Calculated properties

r²SCAN + Boltzmann transport with a constant mean free path predicts that Lu2Ni3Si5 (Ibam) (r2SCAN structure, axes c < a < b) (remark: this method missed its lab check) has a 295 K Hall concentration (unsigned, from the mean Hall coefficient) of 0.757 ×10²² cm⁻³ and a Hall mobility per nm of mean free path at 295 K of 3.57 cm²/Vs. LAK + Boltzmann transport with a constant mean free path gives Y3Os (Pnma) (r2SCAN structure, axes c < a < b) (remark: the same calculation in r2SCAN missed its lab check) a 295 K Hall concentration (unsigned, from the mean Hall coefficient) of 1.27 ×10²² cm⁻³ and a Hall mobility per nm of mean free path at 295 K of 1.49 cm²/Vs. HSE06 + Boltzmann transport with a constant mean free path gives PdCu4 (P42/m, no. 84) (crystal structure from r2SCAN) (remark: the same calculation in r2SCAN missed its lab check) a 295 K Hall concentration (unsigned, from the mean Hall coefficient) of 12.9 ×10²² cm⁻³ and a Hall mobility per nm of mean free path at 295 K of 0.474 cm²/Vs. r²SCAN with spin–orbit coupling + Boltzmann transport with a constant mean free path gives filled skutterudite LaOs4P12 (crystal structure from r2SCAN) (remark: the same calculation in r2SCAN missed its lab check) a 295 K Hall concentration (unsigned, from the mean Hall coefficient) of 0.638 ×10²² cm⁻³ and a Hall mobility per nm of mean free path at 295 K of 2.34 cm²/Vs. HSE06 + Boltzmann transport with a constant mean free path predicts that B2 TiRh (crystal structure from r2SCAN) (remark: the same calculation in r2SCAN missed its lab check; the lattice has imaginary phonons at 295 K in one or more functionals) has a 295 K Hall concentration (unsigned, from the mean Hall coefficient) of 7.06 ×10²² cm⁻³ and a Hall mobility per nm of mean free path at 295 K of 1.58 cm²/Vs. r²SCAN + Boltzmann transport with a constant mean free path predicts that Sc2Ir (Fd-3m, no. 227) (crystal structure from r2SCAN) (remark: this method missed its lab check) has a 295 K Hall concentration (unsigned, from the mean Hall coefficient) of 1.02 ×10²² cm⁻³ and a Hall mobility per nm of mean free path at 295 K of 2.07 cm²/Vs. LAK + Boltzmann transport with a constant mean free path gives AuSb2 (Pa-3, no. 205) (crystal structure from r2SCAN) (remark: the same calculation in r2SCAN missed its lab check) a 295 K Hall concentration (unsigned, from the mean Hall coefficient) of 5.79 ×10²² cm⁻³ and a Hall mobility per nm of mean free path at 295 K of 0.647 cm²/Vs. LAK + Boltzmann transport with a constant mean free path gives BaZn2Sn2 (P4/nmm) (r2SCAN structure) (remark: the same calculation in r2SCAN missed its lab check; may not be converged; so anisotropic that a polycrystal's value can lie far from the mean) a 295 K Hall concentration (unsigned, from the mean Hall coefficient) of 0.793 ×10²² cm⁻³ and a Hall mobility per nm of mean free path at 295 K of 3.19 cm²/Vs. HSE06 + Boltzmann transport with a constant mean free path gives Cs5Cd2Tl11 (Amm2) (r2SCAN structure, axes a < c < b) (remark: the same calculation in r2SCAN missed its lab check; so anisotropic that a polycrystal's value can lie far from the mean) a 295 K Hall concentration (unsigned, from the mean Hall coefficient) of 0.0687 ×10²² cm⁻³ and a Hall mobility per nm of mean free path at 295 K of 14.5 cm²/Vs. LAK + Boltzmann transport with a constant mean free path predicts that Ni5Al3 (Cmmm, no. 65) (r2SCAN-optimized geometry with lattice parameters c < a < b) (remark: the same calculation in r2SCAN missed its lab check) has a 295 K Hall concentration (unsigned, from the mean Hall coefficient) of 2.11 ×10²² cm⁻³ and a Hall mobility per nm of mean free path at 295 K of 2.32 cm²/Vs. PBEsol + Boltzmann transport with a constant mean free path predicts that Ca2Ag7 (Cmcm, no. 63) (r²SCAN geometry, b < a < c setting) (remark: the same calculation in r2SCAN missed its lab check) has a 295 K Hall concentration (unsigned, from the mean Hall coefficient) of 1.58 ×10²² cm⁻³ and a Hall mobility per nm of mean free path at 295 K of 2.35 cm²/Vs. PBEsol + Boltzmann transport with a constant mean free path gives LaMg4Cu (P-62m, no. 189) (crystal structure from r2SCAN) (remark: the same calculation in r2SCAN missed its lab check; so anisotropic that a polycrystal's value can lie far from the mean) a 295 K Hall concentration (unsigned, from the mean Hall coefficient) of 1.69 ×10²² cm⁻³ and a Hall mobility per nm of mean free path at 295 K of 1.95 cm²/Vs. PBEsol + Boltzmann transport with a constant mean free path gives CaAu2Ge2 (I4/mmm, no. 139) (crystal structure from r2SCAN) (remark: the same calculation in r2SCAN missed its lab check) a 295 K Hall concentration (unsigned, from the mean Hall coefficient) of 6.68 ×10²² cm⁻³ and a Hall mobility per nm of mean free path at 295 K of 0.660 cm²/Vs. PBEsol + Boltzmann transport with a constant mean free path gives CaAuCd (Pnma, no. 62) (r²SCAN geometry, b < a < c setting) (remark: the same calculation in r2SCAN missed its lab check) a 295 K Hall concentration (unsigned, from the mean Hall coefficient) of 8.08 ×10²² cm⁻³ and a Hall mobility per nm of mean free path at 295 K of 0.463 cm²/Vs. PBEsol + Boltzmann transport with a constant mean free path gives LaAuIn (P-62m, no. 189) (crystal structure from r2SCAN) (remark: the same calculation in r2SCAN missed its lab check; so anisotropic that a polycrystal's value can lie far from the mean) a 295 K Hall concentration (unsigned, from the mean Hall coefficient) of 0.921 ×10²² cm⁻³ and a Hall mobility per nm of mean free path at 295 K of 2.52 cm²/Vs. HSE06 + Boltzmann transport with a constant mean free path predicts that SrNi3Ge2 (P63/mmc, no. 194) (crystal structure from r2SCAN) (remark: the same calculation in r2SCAN missed its lab check; so anisotropic that a polycrystal's value can lie far from the mean) has a 295 K Hall concentration (unsigned, from the mean Hall coefficient) of 1.55 ×10²² cm⁻³ and a Hall mobility per nm of mean free path at 295 K of 3.05 cm²/Vs. r²SCAN with spin–orbit coupling + Boltzmann transport with a constant mean free path predicts that monoclinic CoGe (C2/m) (r2SCAN structure, axes b < c < a) (remark: the same calculation in r2SCAN missed its lab check; so anisotropic that a polycrystal's value can lie far from the mean) has a 295 K Hall concentration (unsigned, from the mean Hall coefficient) of 11.8 ×10²² cm⁻³ and a Hall mobility per nm of mean free path at 295 K of 0.439 cm²/Vs. r²SCAN + Boltzmann transport with a constant mean free path predicts that BaZn2Si2 (I4/mmm) (r2SCAN structure) (remark: this method missed its lab check) has a 295 K Hall concentration (unsigned, from the mean Hall coefficient) of 0.985 ×10²² cm⁻³ and a Hall mobility per nm of mean free path at 295 K of 2.22 cm²/Vs. r²SCAN + Boltzmann transport with a constant mean free path gives Lu3Cu4Ge4 (Immm) (r2SCAN structure, axes a < b < c) (remark: this method missed its lab check; so anisotropic that a polycrystal's value can lie far from the mean) a 295 K Hall concentration (unsigned, from the mean Hall coefficient) of 0.923 ×10²² cm⁻³ and a Hall mobility per nm of mean free path at 295 K of 2.27 cm²/Vs. LAK + Boltzmann transport with a constant mean free path predicts that Hf6NiSb2 (P-62m, no. 189) (crystal structure from r2SCAN) (remark: the same calculation in r2SCAN missed its lab check; so anisotropic that a polycrystal's value can lie far from the mean) has a 295 K Hall concentration (unsigned, from the mean Hall coefficient) of 0.315 ×10²² cm⁻³. r²SCAN with spin–orbit coupling + Boltzmann transport with a constant mean free path gives Pd5Al3 (Pbam) (r2SCAN structure, axes c < a < b) (remark: the same calculation in r2SCAN missed its lab check) a 295 K Hall concentration (unsigned, from the mean Hall coefficient) of 1.51 ×10²² cm⁻³ and a Hall mobility per nm of mean free path at 295 K of 2.33 cm²/Vs. r²SCAN + Boltzmann transport with a constant mean free path predicts that Lu3Pd2Ga9 (Immm) (r2SCAN structure, axes a < b < c) (remark: this method missed its lab check; the bands' parts of the mean Hall coefficient nearly cancel, so unequal scattering could change even its sign) has a 295 K Hall concentration (unsigned, from the mean Hall coefficient) of 5.42 ×10²² cm⁻³ and a Hall mobility per nm of mean free path at 295 K of 0.321 cm²/Vs. r²SCAN + Boltzmann transport with a constant mean free path gives Pt2Te3 (R-3m, no. 166) (crystal structure from r2SCAN) (remark: this method missed its lab check; without dispersion, so weakly bound layers or chains may lie too far apart; so anisotropic that a polycrystal's value can lie far from the mean) a 295 K Hall concentration (unsigned, from the mean Hall coefficient) of 0.986 ×10²² cm⁻³ and a Hall mobility per nm of mean free path at 295 K of 2.08 cm²/Vs. r²SCAN with spin–orbit coupling + Boltzmann transport with a constant mean free path gives HfSiSe (P4/nmm) (r2SCAN structure) (remark: the same calculation in r2SCAN missed its lab check; so anisotropic that a polycrystal's value can lie far from the mean) a 295 K Hall concentration (unsigned, from the mean Hall coefficient) of 0.331 ×10²² cm⁻³ and a Hall mobility per nm of mean free path at 295 K of 5.75 cm²/Vs. HSE06 + Boltzmann transport with a constant mean free path gives Li2PdSb (F-43m, no. 216) (crystal structure from r2SCAN) (remark: the same calculation in r2SCAN missed its lab check) a 295 K Hall concentration (unsigned, from the mean Hall coefficient) of 2.46 ×10²² cm⁻³ and a Hall mobility per nm of mean free path at 295 K of 2.16 cm²/Vs. r²SCAN + Boltzmann transport with a constant mean free path gives ThCr2Si2-type ScCo2Si2 (crystal structure from r2SCAN) (remark: this method missed its lab check) a 295 K Hall concentration (unsigned, from the mean Hall coefficient) of 2.63 ×10²² cm⁻³ and a Hall mobility per nm of mean free path at 295 K of 1.64 cm²/Vs. LAK + Boltzmann transport with a constant mean free path gives Bi2Ta3S6 (P63/mcm, no. 193) (crystal structure from r2SCAN) (remark: the same calculation in r2SCAN missed its lab check) a 295 K Hall concentration (unsigned, from the mean Hall coefficient) of 0.411 ×10²² cm⁻³ and a Hall mobility per nm of mean free path at 295 K of 4.34 cm²/Vs. r²SCAN with spin–orbit coupling + Boltzmann transport with a constant mean free path predicts that TaIrSi (Pnma, no. 62) (r²SCAN geometry, b < a < c setting) (remark: the same calculation in r2SCAN missed its lab check) has a 295 K Hall concentration (unsigned, from the mean Hall coefficient) of 1.45 ×10²² cm⁻³ and a Hall mobility per nm of mean free path at 295 K of 0.813 cm²/Vs. LAK + Boltzmann transport with a constant mean free path predicts that TaBe12 (I4/mmm, no. 139) (crystal structure from r2SCAN) (remark: the same calculation in r2SCAN missed its lab check) has a 295 K Hall concentration (unsigned, from the mean Hall coefficient) of 2.26 ×10²² cm⁻³ and a Hall mobility per nm of mean free path at 295 K of 1.77 cm²/Vs. PBEsol + Boltzmann transport with a constant mean free path gives Ca6Cu2Sn7 (C2/m, no. 12) (structure optimized with r2SCAN, axes chosen so that a > c > b) (remark: the same calculation in r2SCAN missed its lab check; so anisotropic that a polycrystal's value can lie far from the mean) a 295 K Hall concentration (unsigned, from the mean Hall coefficient) of 0.607 ×10²² cm⁻³ and a Hall mobility per nm of mean free path at 295 K of 3.59 cm²/Vs. PBEsol + Boltzmann transport with a constant mean free path gives Hf6CoBi2 (P-62m) (r2SCAN structure) (remark: the same calculation in r2SCAN missed its lab check; so anisotropic that a polycrystal's value can lie far from the mean) a 295 K Hall concentration (unsigned, from the mean Hall coefficient) of 0.704 ×10²² cm⁻³ and a Hall mobility per nm of mean free path at 295 K of 4.88 cm²/Vs. PBEsol + Boltzmann transport with a constant mean free path predicts that BaAlGeF (P4/nmm, no. 129) (crystal structure from r2SCAN) (remark: the same calculation in r2SCAN missed its lab check; the mean Hall coefficient's sign depends on the scattering that is assumed; may not be converged; so anisotropic that a polycrystal's value can lie far from the mean; numerically unsure, as it hardly conducts in one direction) has a 295 K Hall concentration (unsigned, from the mean Hall coefficient) of 0.340 ×10²² cm⁻³.